Calculated properties

Task: estimate the PBE+D3(BJ) result for a neutral O interstitial in W2S3Se (P3m1) (24-atom cell, from the pure elements).
Answer: formation energy E_f 0.75 eV

Task: estimate the WC result for a neutral Ta vacancy in TaNbO5 (Pm) (28-atom cell, from the pure elements) (remark: doubtful: it includes the strain energy of another functional's geometry).
Answer: formation energy E_f 17.04 eV

Task: estimate the LDA result for a neutral vacant S site (next to 3 Nb) in hexagonal molybdenum niobium sulfide (MoNbS₄) (P-6m2, no. 187) (relative to the pure elements, supercell of 24 atoms) (remark: doubtful: it includes the strain energy of another functional's geometry).
Answer: formation energy E_f 2.70 eV

Q: What does PBE give for a neutral O vacancy (site 8 of 10) in Ta3NbO10 (Pm) (28-atom cell, from the pure elements)?
A: The formation energy E_f is 5.75 eV.

Q: What does r2SCAN give for a neutral Ge vacancy (next to 4 Si) in SiGe (R3m) (32-atom cell, Ge-rich) (remark: doubtful: it includes the strain energy of another functional's geometry)?
A: The formation energy E_f is 3.64 eV.

Q: What does optB88-vdW give for a neutral native S interstitial in hexagonal niobium molybdenum sulfide (NbMo₃S₈) (P-6m2, no. 187) (relative to the pure elements, supercell of 36 atoms) (remark: doubtful: it includes the strain energy of another functional's geometry)?
A: The formation energy E_f is 2.60 eV.

Task: estimate the PW91 result for a neutral vacant Cl site (3-fold site) in cotunnite (lead chloride) (24-atom cell, Cl-rich growth conditions) (remark: doubtful: it includes the strain energy of another functional's geometry).
Answer: formation energy E_f 3.04 eV

Task: estimate the PBEsol result for a neutral H interstitial in Mg2CdZn2O5 (Cm) (30-atom cell, from the pure elements) (remark: doubtful: it relaxed to a cell whose proportions differ from the given one's by over 8%).
Answer: formation energy E_f 0.08 eV

Task: estimate the r2SCAN+D3(BJ) result for a neutral Si-on-Sn antisite in SnSi5C6 (P3m1) (48-atom cell, from the pure elements) (remark: doubtful: it includes the strain energy of another functional's geometry).
Answer: formation energy E_f -3.28 eV

Q: What does PBE give for a neutral Hf vacancy in BaHfS3 (Pm-3m) (40-atom cell, from the pure elements) (remark: doubtful)?
A: The formation energy E_f is 7.85 eV.

Task: estimate the PBE result for the neutral H interstitial in wurtzite gallium nitride (36-atom cell, N-rich growth conditions) (remark: doubtful: it includes the strain energy of another functional's geometry).
Answer: formation energy E_f 3.27 eV

Q: What does PBE give for the neutral F interstitial in 2H-silicon carbide (P6₃mc, no. 186) (48-atom cell, Si-rich growth conditions) (remark: doubtful: it includes the strain energy of another functional's geometry)?
A: The formation energy E_f is 2.31 eV.

Task: estimate the PBE result for a neutral N interstitial in Ag (Fm-3m) (27-atom cell, from the pure elements).
Answer: formation energy E_f 3.44 eV

Task: estimate the SevenNet-l3i5 (machine-learned potential) result for neutral In on the Al site (site 1 of 2) in trigonal indium gallium aluminum arsenide (InGa₃Al₂As₆) (P3m1, no. 156) (relative to the pure elements, supercell of 36 atoms).
Answer: formation energy E_f 0.57 eV

Task: estimate the PBEsol result for a neutral Al vacancy (site 1 of 2) in Al3Sn (I4/mmm) (32-atom cell, Al-rich).
Answer: formation energy E_f -0.04 eV

Q: What does PET-OMat-S (machine-learned potential) give for neutral Ni on the Co site in monoclinic cobalt nickel silicide (CoNiSi₂) (P2₁, no. 4) (relative to the pure elements, supercell of 32 atoms)?
A: The formation energy E_f is 0.49 eV.

Q: What does rSCAN give for a neutral vacant As site (site 4 of 4) in monoclinic As₄Ga₅Sb (Cm, no. 8) (relative to the pure elements, supercell of 30 atoms) (remark: doubtful: it includes the strain energy of another functional's geometry)?
A: The formation energy E_f is 3.33 eV.

Task: estimate the PBEsol result for a neutral Mn vacancy in MnS (R-3m) (28-atom cell, Mn-rich) (remark: doubtful).
Answer: formation energy E_f 0.62 eV

Task: estimate the PBE result for a neutral vacant C site (3-fold site) in rhombohedral thallium vanadium carbide (TlVC₂) (R3m, no. 160) (relative to the pure elements, supercell of 28 atoms).
Answer: formation energy E_f 0.56 eV

Q: What does r2SCAN give for a neutral vacant Mg site in cubic Ge₃Mg₈Si (Pm-3m, no. 221) (relative to the pure elements, supercell of 24 atoms) (remark: doubtful)?
A: The formation energy E_f is 1.97 eV.

Task: estimate the TPSS result for a neutral vacant Cu site in C11b CuHf₂ (27-atom cell, Cu-rich growth conditions) (remark: doubtful: it includes the strain energy of another functional's geometry).
Answer: formation energy E_f 1.13 eV

Q: What does PET-OMat-S (machine-learned potential) give for a neutral Ge vacancy in rutile GeO2 (P42/mnm) (48-atom cell, Ge-rich)?
A: The formation energy E_f is 11.23 eV.

Q: What does PBE give for a neutral vacant Zn site in tetragonal mercury zinc telluride (HgZnTe₂) (P-4m2, no. 115) (relative to the pure elements, supercell of 32 atoms) (remark: doubtful)?
A: The formation energy E_f is 1.81 eV.

Task: estimate the LDA result for the neutral Li interstitial in rhombohedral Sb₂Te₃ (antimony telluride) (R-3m, no. 166) (35-atom cell, Sb-rich growth conditions) (remark: doubtful: it includes the strain energy of another functional's geometry).
Answer: formation energy E_f -0.89 eV